* clean Si(001)-2×1, strained by −1.5% in its plane, reaction SiH2Cl2(g) → SiHCl2* + H* (dissociative adsorption) at the two atoms of one dimer (bare Si and bare Si), 2.29 nm² cell: RPBE//r2SCAN+rVV10 (remark: not checked against measurements) reactant adsorption energy (negative if bound) 0.18 eV, reaction energy ΔE, separated reactants → product -1.60 eV
* OH-terminated α-cristobalite SiO2(101), 4.9 single SiOH/nm², reaction O-Hf(NEtMe)3* + N2H4 → O-Hf(NEtMe)2(NHNH2)* + HNEtMe (co-reactant's ligand exchange; following O-H* + Hf(NEtMe)4 → O-Hf(NEtMe)3* + HNEtMe; the grafted Hf is bonded to one O and one OH of the surface), 1.63 nm² cell: RPBE//r2SCAN+rVV10 (remark: not checked against measurements) reactant adsorption energy (negative if bound) -0.25 eV, reaction energy from separated reactants to separated products, best site found -0.45 eV
* 2×1-reconstructed Si(001), otherwise H-terminated, reaction H2O(g) → OH* + H* (dissociative adsorption) at the two atoms of one dimer (bare Ge and bare Ge), 2.36 nm² cell: rev-vdW-DF2//r2SCAN+rVV10 (remark: not checked against measurements) reactant adsorption energy (negative if bound) -0.51 eV, reaction energy ΔE, separated reactants → product -1.18 eV